Calculations on an O atom (bonded to 3 In and 1 Zn; 2.85 Å from the defect) at an O vacancy holding one H (charge +1; as H on metal; the missing O was bonded to 3 In; nearest metals In at 2.1 Å, In at 2.1 Å, In at 2.2 Å, Zn at 2.9 Å and Ga at 3.4 Å) in amorphous InGaZnO4 (cooled at 3 K/ps) with LAK on r²SCAN geometries (remark: such values missed their lab check; a learned potential made the glass) yield a quadrupole coupling C_Q of ¹⁷O of -2.87 MHz.
Calculations on wurtzite GaN with Y on 16.7% of the cation sites (stress-free, one quasi-random Ga40Y8N48 cell, lowest unconstrained path found for polarization reversal in 48 formula units) with HSE06 on r²SCAN+rVV10 geometries (remark: not checked against measurements) yield a switching barrier of 83.2 meV per formula unit.
With r²SCAN-D4//ωB97X-D3(BJ), we obtain for the gas-phase dissociative electron attachment e⁻ + SiCl2(OEt) → SiCl(OEt)⁻ + Cl (remark: not checked against measurements) a thermochemical threshold energy at 0 K of 2.41 eV.
With PBEsol + dilute-defect thermodynamics, we obtain for AlOs (Pm-3m) (0.2 at.% excess Os) (remark: the same calculation in r2SCAN missed its lab check on diffusion in compounds) an effective activation energy at 300 °C of diffusion by the Al vacancy, formation plus migration of 4.73 eV, an effective activation energy at 300 °C of diffusion by the Os vacancy, formation plus migration of 5.05 eV, an effective activation energy at 300 °C of diffusion by the Al antisite-vacancy pair, formation plus migration of 6.97 eV and an effective activation energy at 300 °C of diffusion by the Os interstitial, formation plus migration of 5.96 eV.
Calculations on [TiO(H2O)5]²⁺(aq) + C4H6O6(aq) ⇌ [TiO(C4H6O6)(H2O)4]²⁺(aq) + H2O (ligand, in any protonation state: L-tartrate) with PBE0-D3(BJ)/SMD//B3LYP-D4 with no outer waters (remark: not checked against measurements, and ωB97M-V/SMD's mean absolute error on binding constants is 8.1 log units) yield a log10 of the equilibrium constant at 25 °C of -2.1.
Calculations on an N atom (in C2H6N; bonded to 2 C, and to 2 Mo of the surface) of the adsorbed product of the step SiMe3(NMe2) → SiMe3* + NMe2* on bare Mo(110) (coverage 0.89 per nm²) with RPBE ΔSCF on r²SCAN+rVV10 geometries (remark: its lab check passed, but had no case like this; the product may have lower forms) yield a core-level N 1s binding energy (from the Fermi level, calibrated to one measured line) of 398.49 eV.
Calculations on the reaction O-H* + SiCl4 → O-SiCl3* + HCl on amorphous SiO2 with 4.1 OH per nm² (1.45 nm² cell, gas at 10 Pa) with transition-state theory on optB88-vdW//r²SCAN+rVV10 (remark: r2SCAN+rVV10 missed its lab check on sticking probabilities; one patch of a glass that a learned potential made; the adsorbed and transition states count from slightly different forms of the surface; the slab has a lower form) yield a Arrhenius activation energy of the reaction from the adsorbed state (250 °C) of 1.21 eV and a log10 of the rate constant of the reaction from the adsorbed state in s⁻¹ (250 °C) of -0.4.
With GGA-PBEsol, we obtain for perovskite SrTiO3:Bi,Li (1 Bi_Sr + 1 Li_Sr per 4 f.u.) (lowest arrangement found, stress-free, space group Pm) (remark: not checked against measurements) a lowest zone-center optical phonon (20-atom cell, no LO-TO splitting) of 82 cm-1 and a highest zone-center optical phonon (20-atom cell, no LO-TO splitting) of 810 cm-1.